Computed values

[ωB97M-V/SMD//B3LYP-D4] H3O⁺-mediated Ge–O bond hydrolysis in Ge(OH)F2–OGe(OH)3 (GeO2 cluster model) in aqueous solution, extra explicit waters: 3, etchant: 1 M, mechanism: associative (remark: this method missed its lab check; probably too high, as the hydronium must stay beside the bond): Gibbs energy change ΔG for forming the prereaction complex from the separated reactants at 25 °C = 31.4 kJ/mol, free energy of the Ge–O bond-forming transition state TS1 relative to the isolated reactants at 25 °C = 45.1 kJ/mol, Gibbs free energy at 25 °C of adduct intermediate Int1 referenced to the infinitely separated reactants = 22.6 kJ/mol, G(TS2) − ΣG(isolated reactants) for the Ge–O bond-forming step at 25 °C = 52.4 kJ/mol, relative free energy at 25 °C of the adduct formed as the second intermediate, with the sum of the isolated reactants set to zero = 14.4 kJ/mol, ΔG(INT3, adduct) vs. separated reactants at 25 °C = 18.0 kJ/mol
[ωB97M-V/C-PCM//B3LYP-D4] HF-induced splitting of Si(CH3)2(NH2)-NHSiH3 (SiCN model cluster) at its Si–N bond with H3O⁺ as co-reactant under aqueous conditions, 1 M pre-complexed etchant, +3 explicit H2O, associative route (remark: this method missed its lab check): Gibbs energy change ΔG for forming the prereaction complex from the separated reactants at 25 °C = -49.7 kJ/mol, ΔG_TS1 referenced to the separate reactants (Si–F bond making and H transfer, T = 25 °C) = -18.2 kJ/mol, Gibbs free energy at 25 °C of adduct intermediate Int1 referenced to the infinitely separated reactants = -42.8 kJ/mol, relative free energy at 25 °C of the adduct formed as the second intermediate, with the sum of the isolated reactants set to zero = -82.1 kJ/mol, Gibbs energy ΔG of the Si–N bond-breaking transition state TS3 at 25 °C referenced to infinitely separated reactants = -65.5 kJ/mol, Gibbs energy ΔG of the post-reactive complex relative to the reactants at infinite separation (25 °C) = -108.9 kJ/mol